Simulation summary

Formula & Symmetry & System & Method & Remark & Calculated band gap [eV] & measured \\
\hline
NaFeO2 & C2/m & +2% uniaxial strain along [001] & DFT (LDA) & - & 0.00 & - \\
W3VS8 & P-6m2 & -0.75% biaxial strain in the (0001) plane & PBE+D3(BJ) & - & 0.00 & - \\
InNbO2Te2 & P21 & -1% uniaxial strain along [001] & DFT-PBEsol & - & 0.39 & - \\
monoclinic Ag2BiIn2 & No. 8 & - & DFT-PBEsol & - & 0.00 & - \\
GeSi5 & P3m1 & +2% biaxial strain in the (0001) plane, other dimensions held & rSCAN & - & 0.55 & - \\
trigonal AlAs3GaIn & No. 156 & [11-20] axis strained uniaxially by +0.75% & PBE+D3(BJ) & doubtful: the gap is so narrow that the bands may be crossed or inverted & 0.10 & - \\
Ga3PAs2 & Cm & -1% uniaxial strain along [010] & HSE06@PBE & - & 1.33 & - \\
trigonal InN3Sc2 & No. 164 & fixed Sc2GaN3 cell & GW (G0W0 from PBE) & - & 1.93 & - \\
AgInSe2 & R-3m & +1.6% uniaxial strain along [1-100] & DFT-PBEsol & - & 0.00 & unstrained AgInSe2 (chalcopyrite, I-42d): band gap = 1.24 eV (direct) \\
tetragonal Ca2CdNiO6 & No. 123 & fixed Ca2CuNiO6 cell & DFT-PBEsol & - & 0.00 & - \\
LiSnNO & Pca21 & - & HSE06@PBE & - & 2.82 & - \\
ZrSSe & - & sheet & DFT-PBE & - & 0.87 & - \\
monoclinic AlGaN2 & No. 8 & - & DFT-PBE & - & 2.76 & - \\
tetragonal HfO4Zr & No. 115 & - & DFT (r2SCAN) & - & 4.80 & - \\
monoclinic Hf3Si4Zr & No. 6 & +2.4% biaxial strain parallel to (001) & DFT-PBE & - & 0.00 & - \\
rhombohedral Li2NbO6Ta & No. 146 & under an applied pressure of 4 GPa & DFT-PBE & - & 3.50 & - \\